First-principles data

Within r²SCAN+rVV10//rev-vdW-DF2, an adlayer of CN on Al/Cu-terminated η2-CuAl(001) (axes b < c < a) (1.23 nm² cell) (remark: not checked against measurements; the surface itself rearranges; may be far too high, as forms that rebuild the surface were set aside) is found to have an integral formation energy per adsorbate at 9.7 nm⁻² coverage, vs. CH₄(g), NH₃(g) and H₂(g) of 2.89 eV.